## AlGa2As3 in I-4m2, #119, +2.4% biaxial strain in the (001) plane
GFN1-xTB (tight binding) results
softest optical mode frequency at q = 0 (negative if unstable): 61.83 cm-1

## NiHf6As2 in P-62m, #189
DFT-LDA results
near-Fermi-level density of states (DOS, window half-width ≈ 0.2 eV): 0.664 states/eV per atom